Calculated properties

(010)-oriented ordered In0.5Ga1.5NAs surface (Cm, No. 8), slab thickness = 5.4 Å
functional: PBEsol
ionization potential (IP): 4.94 eV

HfSn2PtSe8 (Cm, No. 8), 2D slab, 2-layer
functional: HLE17
ionization potential (IP): 7.20 eV

Sc2S3 (P-3m1, No. 164), 2D slab, 1L
functional: rMS-RPBEl
ionization potential (IP): 7.10 eV

(010)-oriented Cs2AgCuO4 surface (Amm2, No. 38), slab thickness = 5.2 Å
functional: r²SCAN+rVV10
ionization potential (IP): 3.23 eV

ZrPbO4 (I41md), (110) surface, 7.4 Å film
functional: r²SCAN+rVV10
ionization potential (IP): 7.88 eV

MgF2, (110) film, about 10 Å thick, with Cl for the outermost F
functional: PBEsol
ionization potential (IP): 6.45 eV

CdClI (P21/m), sheet, 2 layers
functional: PBEsol+D3
ionization potential (IP): 6.41 eV

(11-20)-oriented ordered Mg0.25Zn0.75Se0.75Te0.25 surface (R3m, No. 160), slab thickness = 4.1 Å
functional: HISS+SOC
ionization potential (IP): 6.64 eV